Simulation summary

1. tetragonal Ta-Pd-Zn compound TaPd5Zn4 (No. 123), neutral V_{Ta}, vs. pure elements, 40 atoms/cell: hybrid DFT (HSE06) (remark: doubtful: it includes the strain energy of another functional's geometry) ΔE_f 1.84 eV